Calculated properties

Crystal	Symmetry	Case	Theory	Remark	¹⁷⁷Hf A-tensor eigenvalue of smallest magnitude [MHz]	¹⁷⁷Hf principal hyperfine coupling constant (middle by magnitude) [MHz]	¹⁷⁷Hf A-tensor eigenvalue of largest magnitude [MHz]
baddeleyite-type hafnia	-	N_O-Ta_Hf pair, charge -1, spin 1/2, on the O site with 4 Hf at a mean 2.20 Å, about C1 symmetry, nucleus: Hf with 7 O at 2.05 to 2.24 Å, 3.44 Å from the atom with the most spin	HSE06	hardly checked against measurements for such a metal; the isotropic part lacks core polarization	18.4	19.4	19.7
HfZrO4 (HZO)	Pc, #7	W_Hf-H_i pair, polar orthorhombic phase, Hf and Zr in alternate (001) planes, charge -2, spin 1/2, about C1 symmetry, nucleus: Hf with 7 O at 2.03 to 2.31 Å, 3.83 Å from the atom with the most spin	HSE06	hardly checked against measurements for such a metal; the isotropic part lacks core polarization	2.61	2.63	3.01
quartz-type germania	-	Hf_Ge-P_Ge pair, charge 0, spin 1/2, about C1 symmetry, nucleus: Hf with 5 O at 1.92 to 2.23 Å, part of the defect, 4.63 Å from the atom with the most spin	HSE06	this charge is never the stable one; the isotropic part lacks core polarization	6.03	6.24	7.94
hafnon (hafnium silicate)	-	Y_Hf-Y_Hf pair, charge 0, spin 1, about C2h symmetry, nucleus: Hf with 8 O at 2.10 to 2.30 Å, 4.14 Å from the atom with the most spin, mean of 2 alike	HSE06	the isotropic part lacks core polarization	-1.01	-1.31	-1.40
α-aluminum oxide	-	Hf_Al-N_O pair, charge +1, spin 1/2, about C1 symmetry, nucleus: Hf with 5 O at 1.97 to 2.14 Å and 1 N at 2.16 Å, part of the defect, 2.16 Å from the atom with the most spin	HSE06	the isotropic part lacks core polarization	33.7	34.5	63.7
AlN (aluminum nitride)	-	Ge_Al-Hf_Al pair, charge -1, spin 1/2, about Cs symmetry, nucleus: Hf with 4 N at 2.00 to 2.23 Å and 1 Ge at 2.59 Å, part of the defect and with the most spin	HSE06	hardly checked against measurements for such a metal; the orbital term is left out, and may be large; the isotropic part lacks core polarization	-10.7	-15.8	-38.8